Computed values

Calculations on NH2 on chlorinated α-Al2O3(0001) whose surface carries 5.1 terminal Cl and 5.1 bridging OH groups per square nanometre (molecularly adsorbed at 0.73 per nm²) with r2SCAN+rVV10 (remark: at best metastable, as a reacted form is lower in r2SCAN+rVV10) yield a shortest bond from adsorbate N to surface Al of 2.06 Å, a shortest hydrogen bond (O-H···N, from the surface's H to the acceptor) of 1.63 Å and a largest change in N-H bond length on adsorption of -0.007 Å.